Calculated properties

Compound & Space group & System & Theory & Remark & Result \\
\hline
C & Fd-3m & Ge on C's site next to S on C's site, charge -1, spin 1/2, about Cs symmetry, nucleus: C with 4 C at 1.51 to 1.55 Å, 5.3 Å from the atom with the most spin, mean of 2 alike & hybrid DFT (HSE06) & - & A(¹³C) principal value (smallest in magnitude) 17.9 MHz; principal ¹³C hyperfine coupling constant of intermediate magnitude 18.2 MHz; largest-magnitude principal value of the ¹³C hyperfine tensor 21.1 MHz; core spin-polarisation contribution to the ¹³C Fermi contact term -0.68 MHz \\
Si–Si bond scission by HF$_{2}$⁻ in water for the silicon model cluster SiF$_{3}$–Si(OH)$_{3}$ & - & with 3 extra explicit water molecules and 1 M etchant, via an associative route & LC-ωPBE-D3(BJ)/SMD//B3LYP-D4 & this method missed its lab check & ΔG‡ at 25 °C (maximum rise in G from the reactants or any prior minimum) 81.1 kJ/mol; base-10 logarithm of the per-bond Eyring rate in s⁻¹ at 25 °C and an etchant concentration of 1 mol L⁻¹ -1.4 \\
Si(111), with one H on each top Si atom & - & etch step (*Si)GeBr3 + H(g) → *Si• + GeHBr3(g) (H• breaking the last Ge-Si back bond, from the Ge side), 1.15 nm² cell & HSE06-D3(BJ)//r2SCAN+rVV10 with a CCSD(T) cluster correction & this method missed its lab check on barriers; semilocal DFT tends to lower or remove radicals' barriers & forward activation barrier starting from the adsorbed reactant 0.45 eV; E$_{TS}$ relative to the separated reactants 0.44 eV \\
monoclinic InGaZnO$_{4}$ & P2/m & O$_\text{i}$–O$_\text{i}$ center, cation-ordered structure, total magnetic moment 0 μB for q = +2 and 1 μB for q = +1, metastable configuration at q = +2 & HISS & a lower electronic state was found; one charge is never the lowest (negative U); the pair isn't bound at some charges; one vibration describes it poorly; from an extrapolated curve; such values missed their lab check & S$_{HR}$ in charge state +1, from the geometry of charge state +2 120 \\